First-principles data

| Formula | Space group | Case | Functional | Moment within spheres of topmost atoms (Ni) [μB] |
|---|---|---|---|---|
| NiSeO4 | Cmcm | (001) facet, top layer half a layer of Ni, then O | r2SCAN+U | 1.64 |